Simulation summary

Formula  System  Theory  Remark  Result
wurtzite GaN with Li on 4.17% of the cation sites and Ti on 8.33% of the cation sites  stress-free, one quasi-random Ga42Ti4Li2N48 cell, single domain  DFT (r2SCAN)  not checked against measurements  piezoelectric stress coefficient e33 0.76 C/m²; piezoelectric stress coefficient e31 -0.36 C/m²; piezoelectric stress coefficient e15 -0.23 C/m²; effective e31 of a clamped film -0.57 C/m²
Pca2₁ ZrO2 with 6.25% Ce on the cation sites  one Zr30Ce2O64 quasi-random supercell as a single-domain (111) film, equibiaxial strain of +3%, Voigt axes set with 1 on the long axis and 3 on the polarization vector counted from the fluorite structure  DFT (LDA)  not checked against measurements  piezoelectric stress coefficient e33 -2.03 C/m²; piezoelectric stress coefficient e31 -2.21 C/m²; piezoelectric stress coefficient e32 -2.39 C/m²; piezoelectric stress coefficient e15 -0.19 C/m²; piezoelectric stress coefficient e24 1.03 C/m²
wurtzite ZnO co-doped with Li (25% of cation sites) and Al (25% of cation sites)  fully relaxed, single Zn24Li12Al12O48 SQS, single domain  DFT (LDA)  not checked against measurements  piezoelectric stress coefficient e33 1.38 C/m²; piezoelectric stress coefficient e31 -0.57 C/m²; piezoelectric stress coefficient e15 -0.53 C/m²; effective e31 of a clamped film -1.21 C/m²
wz-GaN with a cation-site Sc concentration of 58.3%  fully relaxed, single Sc28Ga20N48 SQS, single domain  DFT (r2SCAN)  not checked against measurements  piezoelectric stress coefficient e33 3.59 C/m²; piezoelectric stress coefficient e31 -0.69 C/m²; piezoelectric stress coefficient e15 -0.11 C/m²; effective e31 of a clamped film -4.87 C/m²
wurtzite Al0.75Sc0.25N co-doped with Mg (2.08% of cation sites) and Zr (2.08% of cation sites)  fully relaxed, single Al34Sc12ZrMgN48 SQS, single domain  DFT (LDA)  not checked against measurements  piezoelectric stress coefficient e33 2.52 C/m²; piezoelectric stress coefficient e31 -0.78 C/m²; piezoelectric stress coefficient e15 -0.30 C/m²; effective e31 of a clamped film -2.33 C/m²
Pca2₁ ZrO2 with 6.25% Si on the cation sites  one Zr30Si2O64 quasi-random supercell as a single-domain (111) film, equibiaxial strain of -1%, Voigt axes set with 1 on the long axis and 3 on the polarization vector counted from the fluorite structure  DFT (LDA)  not checked against measurements  piezoelectric stress coefficient e33 -2.52 C/m²; piezoelectric stress coefficient e31 -1.13 C/m²; piezoelectric stress coefficient e32 -2.19 C/m²; piezoelectric stress coefficient e15 -0.18 C/m²; piezoelectric stress coefficient e24 1.20 C/m²
Pca2₁ Hf0.5Zr0.5O2 with 6.25% Lu on cation sites, compensated by vacancies on 1.56% of O sites  one Hf15Zr15Lu2O63 quasi-random supercell as a single-domain (001) film, equibiaxial strain of -2%, Voigt axes set with 1 on the long axis and 3 on the polarization vector counted from the fluorite structure  DFT (r2SCAN)  not checked against measurements  piezoelectric stress coefficient e33 -0.59 C/m²; piezoelectric stress coefficient e31 -0.67 C/m²; piezoelectric stress coefficient e32 -1.53 C/m²; piezoelectric stress coefficient e15 -0.01 C/m²; piezoelectric stress coefficient e24 0.79 C/m²
wurtzite-structure Al0.67Sc0.33N with 6.25% cation-site occupancy by silicon and 2.08% charge-compensating metal-site vacancies  fully relaxed, single Al28Sc16Si3N48 SQS, single domain  DFT (PBEsol)  not checked against measurements  piezoelectric stress coefficient e33 2.53 C/m²; piezoelectric stress coefficient e31 -0.65 C/m²; piezoelectric stress coefficient e15 -0.31 C/m²; effective e31 of a clamped film -2.37 C/m²
wz-GaN with a cation-site Sc concentration of 25%  (0001) thin film under -2% biaxial strain, one quasirandom Ga36Sc12N48 supercell, monodomain state  DFT (LDA)  not checked against measurements  piezoelectric stress coefficient e33 1.01 C/m²; piezoelectric stress coefficient e31 -0.65 C/m²; piezoelectric stress coefficient e15 -0.41 C/m²; effective e31 of a clamped film -1.08 C/m²
wz-Ga0.75Sc0.25N with a cation-site In concentration of 8.33%  fully relaxed, single Ga32Sc12In4N48 SQS, single domain  r²SCAN+rVV10  not checked against measurements  piezoelectric stress coefficient e33 1.54 C/m²; piezoelectric stress coefficient e31 -0.53 C/m²; piezoelectric stress coefficient e15 -0.29 C/m²; effective e31 of a clamped film -1.24 C/m²
wz-AlN with a cation-site Sc concentration of 33.3%  (0001) thin film under +1% biaxial strain, one quasirandom Al32Sc16N48 supercell, monodomain state  DFT (r2SCAN)  not checked against measurements  piezoelectric stress coefficient e33 2.79 C/m²; piezoelectric stress coefficient e31 -0.70 C/m²; piezoelectric stress coefficient e15 -0.16 C/m²; effective e31 of a clamped film -2.62 C/m²
wurtzite AlN co-doped with Mg (8.33% of cation sites) and Ge (8.33% of cation sites)  fully relaxed, single Al40Mg4Ge4N48 SQS, single domain  DFT (r2SCAN)  not checked against measurements  piezoelectric stress coefficient e33 1.41 C/m²; piezoelectric stress coefficient e31 -0.56 C/m²; piezoelectric stress coefficient e15 -0.31 C/m²; effective e31 of a clamped film -0.96 C/m²
Pca21-phase ZrO2 doped with 12.5% La and 6.25% Ce (cation-site basis) and containing 3.12% compensating O vacancies (O-site basis)  σ = 0, Zr26La4Ce2O62 SQS (one configuration), monodomain, direction 1 = longest axis, direction 3 = +P defined from the fluorite structure  r²SCAN+rVV10  not checked against measurements; the polar phase is strongly distorted  piezoelectric stress coefficient e33 -0.69 C/m²; piezoelectric stress coefficient e31 -0.41 C/m²; piezoelectric stress coefficient e32 -0.72 C/m²; piezoelectric stress coefficient e15 0.20 C/m²; piezoelectric stress coefficient e24 0.57 C/m²
Pca21-phase HfO2 doped with 6.25% Y and 3.12% Si (cation-site basis) and containing 1.56% compensating O vacancies (O-site basis)  σ = 0, Hf29Y2SiO63 SQS (one configuration), monodomain, direction 1 = longest axis, direction 3 = +P defined from the fluorite structure  r²SCAN+rVV10  not checked against measurements  piezoelectric stress coefficient e33 -0.85 C/m²; piezoelectric stress coefficient e31 -0.89 C/m²; piezoelectric stress coefficient e32 -0.98 C/m²; piezoelectric stress coefficient e15 0.01 C/m²; piezoelectric stress coefficient e24 0.68 C/m²
wurtzite AlN co-doped with Mg (16.7% of cation sites) and Hf (16.7% of cation sites)  (0001) thin film under +1% biaxial strain, one quasirandom Al32Mg8Hf8N48 supercell, monodomain state  DFT (LDA)  not checked against measurements  piezoelectric stress coefficient e33 2.98 C/m²; piezoelectric stress coefficient e31 -0.73 C/m²; piezoelectric stress coefficient e15 -0.25 C/m²; effective e31 of a clamped film -2.75 C/m²
wz-AlN with a cation-site Dy concentration of 16.7%  fully relaxed, single Al40Dy8N48 SQS, single domain  hybrid DFT (HSE06)  not checked against measurements  piezoelectric stress coefficient e33 1.72 C/m²; piezoelectric stress coefficient e31 -0.71 C/m²; piezoelectric stress coefficient e15 -0.37 C/m²; effective e31 of a clamped film -1.40 C/m²